Computed values

DFT-r2SCAN gives a (11-20) slab of SnV4C2Se in P-6m2 (7.7 Å film) a DOS near EF (about ±0.2 eV) of 0.732 states/eV per atom.
DFT-r2SCAN predicts that a (0 0 1) slab of Rh4MgSe8 in F-43m (5.2 Å film) has a DOS near EF (about ±0.2 eV) of 0.741 states/eV per atom.
DFT-PBEsol gives AlAg2SrSe4 in I222 a DOS near EF (about ±0.2 eV) of 0.309 states/eV per atom.
DFT-r2SCAN gives a (1 0 0) slab of Pt5Ir4 in I4/mmm (12.4 Å film) a DOS near EF (about ±0.2 eV) of 1.509 states/eV per atom.
MS1 predicts that a (0 0 1) slab of orthorhombic AlPdY (11.5 Å film) has a DOS near EF (about ±0.2 eV) of 0.677 states/eV per atom.
HISS gives AgPd2Sc2 in P4/mbm (remark: doubtful) a DOS near EF (about ±0.2 eV) of 0.687 states/eV per atom.
r2SCAN+SOC predicts that the (11-20) surface of W2Al in P-3m1 (11.1 Å film) has a DOS near EF (about ±0.2 eV) of 0.528 states/eV per atom.
DFT-PBEsol gives the (010) surface of La3Au4Sn2 in C2/m (4.7 Å film) (remark: doubtful: this method may have relaxed the cell to another structure than the given one) a DOS near EF (about ±0.2 eV) of 0.854 states/eV per atom.
DFT-PBEsol predicts that a (0 0 1) slab of Ni8Fe3 in C2/m (8.6 Å film) has a DOS near EF (about ±0.2 eV) of 0.968 states/eV per atom, a spin polarization near the Fermi level of -65.86 % and a maximum local spin moment of 2.938 Bohr magnetons.
MS-PBEl predicts that a (1 0 0) slab of Pd7Pt3 in C2/m (13.7 Å film) has a DOS near EF (about ±0.2 eV) of 1.807 states/eV per atom.
WC predicts that a (0 0 1) slab of Al6CoRh2Ru3 in Immm (18.8 Å film) has a DOS near EF (about ±0.2 eV) of 0.453 states/eV per atom.
DFT-PBEsol gives a (0 0 1) slab of oP10-chromium tetraboride (8.5 Å film) a DOS near EF (about ±0.2 eV) of 0.289 states/eV per atom, a spin polarization near the Fermi level of -1.19 % and a maximum local spin moment of 0.694 Bohr magnetons.